Computed values

[r²SCAN] PtTiZr in Imma: average Bader charge of Zr = 1.31 e, average Bader charge of Ti = 0.81 e, average Bader charge of Pt = -2.12 e
[r²SCAN] Zn2Au3Sr2 in Cmcm: average Bader charge of Sr = 1.42 e, average Bader charge of Au = -1.06 e, average Bader charge of Zn = 0.18 e
[r²SCAN] MnZn2N3 in Cmc2_1: average Bader charge of Zn = 1.16 e, average Bader charge of Mn = 1.64 e, average Bader charge of N = -1.32 e
[r2SCAN+U+rVV10] WNaCsBr6 in P-31c: average Bader charge of Cs = 0.88 e, average Bader charge of Na = 0.87 e, average Bader charge of W = 1.88 e, average Bader charge of Br = -0.60 e
[r²SCAN] InPd3Ba2 in R-3m: average Bader charge of Ba = 1.13 e, average Bader charge of Pd = -0.75 e, average Bader charge of In = -0.02 e
[r2SCAN+rVV10] GaSeCl in Pmn2_1: average Bader charge of Ga = 1.23 e, average Bader charge of Se = -0.65 e, average Bader charge of Cl = -0.58 e
[r2SCAN+U+rVV10] CoTl3Br6 in Cmc2_1: average Bader charge of Tl = 0.75 e, average Bader charge of Co = 1.08 e, average Bader charge of Br = -0.56 e
[r²SCAN] PaLaCa2N4 in P2/m: average Bader charge of Ca = 1.47 e, average Bader charge of La = 1.81 e, average Bader charge of Pa = 2.46 e, average Bader charge of N = -1.80 e
[r²SCAN] GaZn2Y3 in P4/mmm: average Bader charge of Y = 1.48 e, average Bader charge of Zn = -1.43 e, average Bader charge of Ga = -1.56 e
[r²SCAN] Ti2VSi6 in C222: average Bader charge of Ti = 1.25 e, average Bader charge of V = 0.91 e, average Bader charge of Si = -0.57 e
[r²SCAN] hexagonal terbium(III) hydroxide: average Bader charge of Tb = 2.27 e, average Bader charge of O = -1.30 e, average Bader charge of H = 0.55 e
[r²SCAN] SnGa3Zn in P2_1/m: average Bader charge of Zn = 0.00 e, average Bader charge of Ga = -0.01 e, average Bader charge of Sn = 0.01 e
[r²SCAN] Ac2Mg6Si3 in P-62m: average Bader charge of Ac = 1.53 e, average Bader charge of Si = -2.90 e
[r2SCAN+rVV10] UPaPbS6 in P-31c: average Bader charge of Pb = 1.21 e, average Bader charge of Pa = 2.36 e, average Bader charge of U = 2.19 e, average Bader charge of S = -0.96 e
[r²SCAN] monoclinic lithium metavanadate in C2/c: average Bader charge of Li = 0.92 e, average Bader charge of V = 2.27 e, average Bader charge of O = -1.06 e
[r2SCAN+rVV10] C6H7NO6S2 in P-1: average Bader charge of C = -0.06 e, average Bader charge of H = 0.34 e, average Bader charge of O = -1.23 e, average Bader charge of N = -0.61 e, average Bader charge of S = 2.96 e
[r2SCAN+rVV10] PtSrBaGe in R3m: average Bader charge of Ba = 1.01 e, average Bader charge of Sr = 0.98 e, average Bader charge of Pt = -1.39 e, average Bader charge of Ge = -0.60 e
[r²SCAN] Al4NiCa in Cmcm: average Bader charge of Ca = 1.28 e, average Bader charge of Ni = -3.55 e, average Bader charge of Al = 0.57 e
[r2SCAN+U] V3CsF9 in P6/mmm: average Bader charge of Cs = 0.94 e, average Bader charge of V = 2.00 e, average Bader charge of F = -0.77 e
[r²SCAN] Ni3CaB2 in P6/mmm: average Bader charge of Ca = 1.33 e, average Bader charge of Ni = -0.18 e, average Bader charge of B = -0.40 e
[r²SCAN] CoFe3Sc2 in P6_3/mmc: average Bader charge of Sc = 1.43 e, average Bader charge of Fe = -0.64 e, average Bader charge of Co = -0.94 e
[r²SCAN] Sc6SeS3 in P2_1/m: average Bader charge of Sc = 1.21 e, average Bader charge of Se = -1.77 e, average Bader charge of S = -1.84 e
[r²SCAN] LiIn5O8 in F-43m: average Bader charge of Li = 0.91 e, average Bader charge of In = 1.92 e, average Bader charge of O = -1.31 e
[r2SCAN+U] Fe3OF5 in Cmmm: average Bader charge of Fe = 1.73 e, average Bader charge of O = -1.21 e, average Bader charge of F = -0.80 e
[r²SCAN] CuAl2Se4 in I-42m: average Bader charge of Cu = 0.50 e, average Bader charge of Al = 2.21 e, average Bader charge of Se = -1.23 e
[r²SCAN] RuCo2Y6 in Immm: average Bader charge of Y = 1.10 e, average Bader charge of Co = -1.88 e, average Bader charge of Ru = -2.82 e
[r²SCAN] Ag6InSb in P-6m2: average Bader charge of Ag = -0.06 e, average Bader charge of In = 0.36 e, average Bader charge of Sb = 0.00 e
[r²SCAN] Fr2AgGaF6 in Fm-3m: average Bader charge of Fr = 0.94 e, average Bader charge of Ag = 0.81 e, average Bader charge of Ga = 2.17 e, average Bader charge of F = -0.81 e
[r²SCAN] Cu2Rh5Cr in I4/mmm: average Bader charge of Cr = 1.04 e, average Bader charge of Rh = -0.28 e, average Bader charge of Cu = 0.17 e
[r²SCAN] Nb2Ta8Hf in C2/m: average Bader charge of Hf = 0.90 e, average Bader charge of Ta = -0.14 e, average Bader charge of Nb = 0.13 e
[r²SCAN] Ni5BaGe3 in Cmcm: average Bader charge of Ba = 1.24 e, average Bader charge of Ni = -0.16 e, average Bader charge of Ge = -0.15 e
[r²SCAN] CdCa2P2 in Cmc2_1: average Bader charge of Ca = 1.44 e, average Bader charge of Cd = 0.34 e, average Bader charge of P = -1.61 e